Calculated properties

r2SCAN+rVV10 on r2SCAN geometries run on interstitial Sr impurity in a-Si:H with hydrogen concentration of 10 at.%, q = +2, midgap Fermi level, mean over the most stable site in each supercell (remark: not checked against measurements; a learned potential made the glass; the glass settled further in some cells) finished: solution energy relative to bulk Sr = -1.90 eV, solution energy relative to an isolated Sr atom = -3.87 eV
r2SCAN+rVV10 on rescaled r2SCAN geometries run on TiSi (#62), V_Ti–I complex, I next to 6 Si and 4 Ti, displaced Si neighbours, energy includes creating the vacancy, HI precursor with H2 by-product as I source, removed Ti to pure Ti (remark: not checked against measurements) finished: heat of solution without zero-point correction = 6.15 eV, heat of solution with the ZPE correction calculated in r2SCAN = 6.17 eV